Simulation summary

Calculations on a C atom (in C3H9Si; bonded to 3 H and Si; C-Si 1.87 Å; one of 2 alike) of reacted SiMe3Cl (split into C3H9Si (on O) and Cl (on Y)) on fluorinated bixbyite-type Y$_{2}$O$_{3}$(111) with 3.1 F atoms/nm² in bridge sites (at a coverage of 0.52/nm²) with r2SCAN on r2SCAN+rVV10 geometries (remark: other products may be lower) yield a Bader charge on C in the ground state of -0.82 e, a final-state partial charge on C from Bader analysis, including the charge of the core hole of -1.42 e and a ΔN$_{Bader}$ of the adsorbate (core-hole state minus ground state, overestimates charge transfer) of 0.11.
Calculations on the first TS of aqueous HF$_{2}$⁻/NH$_{4}$⁺-mediated Si-N bond cleavage in the silicon nitride model cluster Si(NH$_{2}$)$_{2}$(OH)-N(SiH$_{3}$)$_{2}$ (3 further explicit waters, etchant at 1 mol/L, its parts already together, associative path; at this point: Si-F forms) with ωB97M-V/SMD//B3LYP-D4 yield a Si-N WBO (bond to leaving group) of 0.75, an IAO atomic charge at the Si centre of 1.78 e, an IAO atomic charge on the departing N atom of -1.33 e and a Wiberg bond index of the forming Si–F bond of 0.11.
Calculations on a surface Pd atom (bonded to 9 Pd, and to C of the adsorbate; 0.1 Å above the adsorbate-free surface's top heavy atom) beside the adsorbed product of the step ZnEt2 → ZnEt* + Et* on clean (111) surface of palladium (at a coverage of 0.95/nm²) with r2SCAN+rVV10 (remark: the product may have lower forms) yield a smallest bonded Pd–Pd distance of 2.74 Å, a d$_{max}$(Pd–Pd) of 2.86 Å and a substrate–adsorbate bond distance d(Pd–C) of 2.04 Å.
With r2SCAN with semicore states, we obtain for a Zn atom (bonded to 4 O at 1.85 to 2.06 Å) in a-InGaZnO (In:Ga:Zn = 2:1:3) (pristine, quenched model 6) (remark: such values missed their lab check; a learned potential made the glass) a ⁶⁷Zn quadrupole coupling C_Q (eQV_zz/h) of -29.1 MHz.
Calculations on an In atom (bonded to 6 O at 2.12 to 2.30 Å) in a-InGaZnO (In:Ga:Zn = 1:2:1) (pristine, quenched model 6) with LAK on r2SCAN geometries (remark: such values missed their lab check, which had only other elements; a learned potential made the glass; the sign means little, as η is near 1) yield a ¹¹⁵In quadrupolar coupling constant C_Q of 183 MHz.
With HSE06-D3(BJ)//r2SCAN+rVV10, we obtain for the etch step (*Ge)2(*GeH)GeF + HF(g) + NH3(g) → (*Ge)2GeF2 + *GeH2 + NH3(g) (HF breaking the Ge-Ge dimer bond, with NH3 as the proton's relay) on H-terminated Ge(100)-(2×1) (one H per dimer atom) (1.28 nm² slab model) (remark: not checked against measurements) an E$_{coads}$ (both molecules before reaction, negative when bound) of -1.13 eV.
Calculations on an ordered monolayer of the thiol C12H26S (R-SH → RS* + H*, R = dodecyl, H* on a surface anion) on uncoated beta-Ga$_{2}$O$_{3}$(010) (grafting density 2.91 molecules/nm², 2 per simulation cell) with rev-vdW-DF2 (remark: this kind of calculation missed its lab check; such tilts were far too large) yield a tail tilt ⟨θ⟩ from the surface normal of 58.5 degrees.
With PBEsol on HSE06 geometries, we obtain for the W$_\text{Hf}$-Sn$_\text{Hf}$ associate in m-HfO$_{2}$ (charge -2, spin 1, about C1 symmetry, nucleus: Hf with 7 O at 2.04 to 2.24 Å, 3.39 Å from the atom with the most spin) (remark: hardly checked against measurements for such a metal; the isotropic part lacks core polarization) a Hf-177 isotropic HFCC of 10.7 MHz and a ¹⁷⁷Hf anisotropic hyperfine parameter b (A∥ = a + 2b) of 0.28 MHz.
With r2SCAN+rVV10, we obtain for HfO$_{2}$:(Al,P) in the polar Pca2₁ phase, on 3.12% and 3.12% of cation sites respectively (0 GPa, Hf$_{30}$AlPO$_{64}$ quasirandom supercell, single configuration, single domain, 1-axis on the long axis, 3-axis on the polarization vector as defined from cubic fluorite) (remark: not checked against measurements; a more distorted form of the stress-free polar phase is lower) an elastic tensor component C$_{44}$ of 85 GPa, an elastic tensor component C$_{55}$ of 78 GPa and an elastic tensor component C$_{66}$ of 117 GPa.
With RPBE on r2SCAN geometries, we obtain for the Cr$_\text{Ta}$ defect in N$_{5}$Ta$_{4}$ (space group I4/m) (remark: not checked against measurements) a solution energy of Cr relative to bulk Cr and bulk Ta of 1.58 eV.
With PBEsol, we obtain for the band of the rock of SiH2 bonded to two O (mixed with the skeletal bend at SiH2 bonded to two O; one mode per cell) at the reacting site after the step O-H* + O-SiH2(NEt2)* → (O)2SiH2* + HNEt2 (earlier: SiH2(NEt2)2 binds at O-H and loses NEt2 as HNEt2) on a-InGaZnO$_{4}$ terminated by OH at an areal density of 6.9 nm⁻² (A$_{cell}$ = 1.2 nm²) (remark: not checked against measurements; one small patch, and a learned potential made the glass; the product may have lower forms) a per-cell infrared absorption intensity for light polarized normal to the surface of 27 km/mol.
Calculations on a Mo atom (bonded to 4 N) of intact adsorbed Mo(NtBu)2(NMe2)2 on Al$_{2}$O$_{3}$ (amorphous, 7.2 surface OH per nm²) (at a coverage of 0.45/nm²) with HSE06 ΔSCF on r2SCAN+rVV10 geometries (remark: its lab check passed, but had no case like this; one small patch, and a learned potential made the glass; the surface is metastable, as it has a lower form; its calibration, in a metal, may not carry over; at best metastable, as a reacted form is lower; a bond of the surface opens; less sure for a transition metal in a compound) yield a Mo 3d5/2 binding energy (referenced to the vacuum level of the adsorbate-free surface, calibrated to one measured line) of 236.45 eV.
With r2SCAN-D4//ωB97X-D3(BJ), we obtain for the abstraction reaction In(CH$_{3}$)$_{3}$ + O → In(CH$_{2}$)(CH$_{3}$)$_{2}$ + OH in the gas phase an enthalpy of reaction at 298 K of -33.3 kJ mol⁻¹.
With r2SCAN, we obtain for an O vacancy near the interface of SiO2 on the polar faces of GaN (5.5 Å into the amorphous SiO2 from interface 2, the N face, (000-1), of GaN against SiO2, total charge 0, reaction: Si-Si + H2 → Si-H + H-Si) (remark: one path at one site in one model; may include a change elsewhere in the stack; not checked against measurements) an energy of the initial state with respect to the neutral site plus free H$_{2}$ of -0.07 eV, a TS energy referenced to the separated reactants, neutral site and gas-phase H$_{2}$ of 1.80 eV and a relative energy of the final state (zero: separated neutral site and H$_{2}$ gas molecule) of -1.42 eV.
With harmonic transition-state theory on RPBE//rev-vdW-DF2, we obtain for the dissociation of adsorbed Al(CH2CHCH2)Cl2 into adsorbed AlCl2 and CH2CHCH2 on the Al-terminated Ni2Al3(10-11) surface a log10(k$_{f}$/s⁻¹) at 200 °C of 8.6, a log10(k$_{f}$/s⁻¹) at 300 °C of 9.3, a log10(k$_{f}$/s⁻¹) at 400 °C of 9.9, a log10 of the reverse rate constant in s⁻¹ at 300 °C, per site at unit coverages of 4.7 and a log₁₀ of the surface reaction probability per collision from the gas phase at 300 °C of 0.0.
With RPBE, we obtain for Ru (space group Fm-3m) (in shear on (001) along [100], other stresses relaxed) (remark: the same calculation in r2SCAN missed its lab check; in r2SCAN an instability sets in before the peak) a theoretical shear strength at the first true-stress peak of 33.8 GPa.
Calculations on the aqueous oxidation of the Si-Si bond of Si(OH)3-SiF3 (a cluster model of silicon) by peracetic acid (3 further explicit waters, etchant at 1 mol/L, multistep oxidation) with PBE0-D3(BJ)/SMD//B3LYP-D4 (remark: this method missed its lab check) yield a Gibbs energy change ΔG for forming the prereaction complex from the separated reactants at 25 °C of 9.2 kJ mol⁻¹, a Gibbs free energy of the first transition state (Si-O bond formation and H transfer) relative to the separated reactants at 25 °C of 20.9 kJ mol⁻¹, a Gibbs free energy of the intermediate (bond intact) relative to the separated reactants at 25 °C of 5.5 kJ mol⁻¹, a Gibbs free energy of TS2 (Si–O formation, Si–Si and O–O cleavage, H transfer) relative to the separated reactants at 25 °C of 17.6 kJ mol⁻¹ and a Gibbs free energy change from the separated reactants to the product complex at 25 °C of -557.0 kJ mol⁻¹.
With r2SCAN, we obtain for bismuth at the coincidence-lattice interface of molybdenum (110) with the aluminum-terminated (0001) face of α-phase Al$_{2}$O$_{3}$ (interfacial solute density of one atom per 0.77 nm², 11:4 surface cells in coincidence at 7.1°, Al$_{2}$O$_{3}$ side strained by 2.4% and -3.9%) (remark: not checked against measurements; an idealized interface, with no sites tried inside the Al2O3; the cell's two interfaces act on each other across the thin layer) a free-surface segregation energy of a substitutional solute in molybdenum, segregated to the Mo fracture surface (negative if bound) of -5.20 eV.
Calculations on the homogeneous gas-phase protolytic reaction between Ru(OH)Cl$_{3}$ and H$_{2}$O producing Ru(OH)$_{2}$Cl$_{2}$ and HCl with CCSD(T)//ωB97X-D3(BJ) (remark: the same calculation in ωB97M-V missed its lab check on activation energies; the saddle lies below the separated products; its basis overbinds saddles with such heavy atoms, so the barrier is probably too low) yield an enthalpy of activation at 298 K (singlet pathway, from separated reactants) of -0.7 kJ mol⁻¹.
Calculations on V_Si near the Si$_{2}$N$_{2}$O/Si(001) interface (site with 4 bonded Si neighbours, 5.0 Å into Si from interface 2) with HSE06 (remark: one site in one model; a nearby site is lower; a lower state of another sort isn't counted; this method missed its lab check) yield an energy of the 0/-1 charge transition level above the valence-band maximum of silicon of 0.92 eV, a depth of the (0/-1) transition level below the Si conduction band edge of 0.20 eV, a 0/-1 CTL referenced to the VBM of amorphous Si$_{2}$N$_{2}$O of 2.72 eV and a conduction band minimum of amorphous Si$_{2}$N$_{2}$O minus the (0/-1) charge transition level of 2.29 eV.
Calculations on the Ir$_\text{Ti}$ defect in tetragonal O$_{3}$SrTi (charge +2, spin 3/2, about C1 symmetry, nucleus: O with 1 Ir at 1.89 Å, 1 Ti at 2.12 Å and 2 Sr at 2.67 to 2.77 Å, 1.89 Å from the atom with the most spin, mean of 2 alike) with HSE06 (remark: some of the distortion may be the host's own) yield an a$_{iso}$(¹⁷O) of -5.51 MHz, a uniaxial hyperfine constant b of the oxygen-17 nucleus (A∥ = a + 2b) of 6.40 MHz, a quadrupolar coupling constant χ of oxygen-17 of -5.24 MHz, a quadrupolar asymmetry parameter η$_{Q}$ of 0.02, a ∫(ρ↑ − ρ↓) dV over the atom's Voronoi cell of 0.223 electrons and an integrated s spin density inside the atomic PAW sphere of 0.003 electrons.
Calculations on the etch step (*N)(*O)2Si(NH2) + HCl(g) → (*N)(*O)SiCl(NH2) + *OH (HCl breaking the Si-O back bond) on a-Si$_{2}$N$_{2}$O (1.7 NH$_{2}$ nm⁻², 3.4 OH nm⁻², 3.4 NH nm⁻²) (1.18 nm² slab cell, reaction at the Si with starting bonds of 1.63 and 1.64 Å to O and 1.71 and 1.72 Å to N, of which the 1.63 Å one is cleaved) with HSE06-D3(BJ)//r2SCAN+rVV10 (remark: one patch of a glass that a learned potential made; one site of one small amorphous model; the surface is metastable, as it has a lower form) yield a calculated energy gap E$_{g}$ of the thin slab with its surface states prior to the reaction of 5.19 eV, an energy of the highest occupied state of the initial slab, referenced to vacuum of -6.25 eV and a slab LUMO energy vs. vacuum before the reaction step of -1.06 eV.
With LAK with a full core hole on r2SCAN geometries, we obtain for an O atom (of a hydroxyl; neighbours Zn at 2.05 Å (which has 5 O), Zn at 2.06 Å (4 O), In at 2.37 Å (5 O); H at 0.966 Å; 0.97 Å from the defect) at interstitial H (charge +1; as a hydroxyl; nearest metals Zn at 2.5 Å, Zn at 2.6 Å, In at 2.8 Å, Zn at 2.8 Å and Zn at 2.9 Å) in a-InGaZnO (In:Ga:Zn = 1:1:2) (spectral broadening 1 eV, measured ZnO peak used as the energy calibration standard) (remark: not checked against measurements; a learned potential made the glass) an O K-edge XAS peak cross-section (1st of 3 peaks) of 0.99 Mb, a peak absorption cross section at the oxygen K edge (2nd peak out of 3) of 0.99 Mb and an O K-edge XANES intensity at the top of peak 3 of 3 (as a cross section) of 0.36 Mb.
Calculations on the gas-phase abstraction SiH(N(CH3)2)3 + H → SiH(N(CH2)(CH3))(N(CH3)2)2 + H2 with ωB97X-D3(BJ) yield an entropy change of the reaction at 298 K and 1 bar of 29.0 J/(mol K) and a zero-point energy correction to the reaction enthalpy of -9.1 kJ mol⁻¹.
Calculations on Ti substituting for Al at the Σ5 (210)[001] symmetric tilt grain boundary in CsCl-type RuAl (2.51 solute atoms per nm²) with PBEsol + Landauer transport (remark: the same calculation in r2SCAN missed its lab check on pure metals' clean boundaries; the solute hardly binds there; the solute's site lies off the boundary plane; may not be converged) yield a RA_doped − RA_clean of 0.080 fΩ m², a resistance–area product (RA) of 1.78 fΩ m², an average probability of electron reflection of 70.5 % and a Landauer–Büttiker conductance per unit area of 0.3956 ×10¹⁵ S/m².
Calculations on the gas-phase dissociative electron attachment e⁻ + AsCl2(OiPr) → AsCl(OiPr) + Cl⁻ with CCSD(T)//ωB97X-D3(BJ) (remark: not checked against measurements) yield a thermochemical onset at 0 K of -0.13 eV.
With LAK on r2SCAN geometries, we obtain for GaAs (F-43m) with Hg on 3.12% of the Ga sites (6.9×10²⁰ cm⁻³) (periodic array of neutral dopants, at the undoped r2SCAN lattice, no spin-orbit coupling) (remark: not checked against measurements) an E$_{v}$(doped) − E$_{v}$(undoped) for the lowest sublevel of the split edge of -0.601 eV, a spectral weight carried by the lowest component of the split valence band maximum of 12 %, an energy shift upon doping of the second-lowest component of the split valence band maximum of 0.172 eV and a SW of the 2nd-lowest VBM sublevel of 86 %.
Calculations on the V$_\text{Si}$-Bi$_\text{Si}$ associate in Si (charge -1, spin 1, about C3v symmetry, nucleus: Si with 4 Si at 2.36 Å, 3.91 Å from the atom with the most spin, mean of 3 alike) with PBEsol on HSE06 geometries yield a ∫(ρ↑ − ρ↓) dV over the atom's Voronoi cell of 0.021 electrons.
With ωB97M-V/SMD//B3LYP-D4, we obtain for the Si(SiH$_{3}$)$_{3}$-H + HO$_{2}$⁻ reaction (aqueous Si-H oxidation, cluster model of Si) (4 extra explicit H2O, [etchant] = 1 M, multistep oxidation pathway) (remark: this method missed its lab check; probably too high, as this functional overestimates saddles with a long O-O bond) a Gibbs free energy barrier at 25 °C (largest rise from the reactants or any preceding minimum) of 96.7 kJ mol⁻¹, a per-bond log10 TST rate (rate in s⁻¹) for 1 M etchant at T = 25 °C of -4.2 and a per-bond log_10(k$_{TST}$/L mol⁻¹ s⁻¹) at 25 °C in the dilute limit of -4.2.
Calculations on an ordered monolayer of the thiol C8H18S (R-SH → RS* + H*, R = octyl, H* on a surface anion) on bare rutile GeO2(110) with BEEF-vdW on rev-vdW-DF2 geometries (remark: not checked against measurements; sensitive to the slab's thickness; a small difference, which magnifies errors) yield a ΔE per added molecule (2.80 → 3.74 molecules/nm², ΔE < 0 favorable) of 0.0 eV.
Calculations on the reaction Si-O + HF → Si-F + H-O of one molecule with one Si-O bond in amorphous La2Si2O7 (at one 1.61 Å bond picked for a low transition state, with the attacked Si bonded to 4 O, and the leaving O to 1 Si and 2 La at angles of 121° and 125° to the bond) with PBE0-D3(BJ) on r2SCAN+rVV10 geometries (remark: not checked against measurements; a learned potential made the glass; other bonds change too; the search is unsure in glasses with a metal) yield a pre-reaction complex (PRC) formation energy from the free gas molecule and the empty glass host of -0.48 eV.
Calculations on Cl migration by the interstitial mechanism in TiC (space group Fm-3m) (at rest Cl takes a site of C and pushes that atom out) with r2SCAN + harmonic transition-state theory (remark: not checked against measurements; the lowest interstitial has a host atom off its site, which may take a high barrier to reach; the small cell strains the saddle, raising its energy; a lower path may have been missed; most of the impurity would be trapped at vacancies, so a measured diffusivity would be lower) yield a log10 of the diffusion coefficient in m²/s at 100 °C of -87.1, a log10 of the diffusion coefficient in m²/s at 400 °C of -51.2, a log10 of the diffusion coefficient in m²/s at 800 °C of -34.5, an Arrhenius activation energy E$_{a}$ of diffusion at 400 °C of 5.97 eV and a common logarithm of the diffusion frequency factor D₀ in m²/s at 400 °C of -6.5.